## amorphous InGaZnO$_{4}$ generated with a cooling rate of 3 K/ps, O atom (bonded to 1 In, 1 Ga and 1 Zn at 1.85 to 2.09 Å), defect-free, melt-quenched sample 4
r²SCAN results
remark: such values missed their lab check; a learned potential made the glass
quadrupole coupling C_Q of ¹⁷O: 5.45 MHz
field-gradient asymmetry η: 0.44